{"compound": "SiCl₄–NiSi(010) adsorption system (nickel/silicon surface termination, Miller indices in the b < a < c setting)", "method": "rev-vdW-DF2", "longest Cl-Si bond length within the adsorbate [Å]": 2.04}
{"compound": "SiCl₃I/t-MoSi₂(112) (Si-terminated)", "method": "rev-vdW-DF2", "longest Cl-Si bond length within the adsorbate [Å]": 2.05, "Si-I bond length within the adsorbate [Å]": 2.44}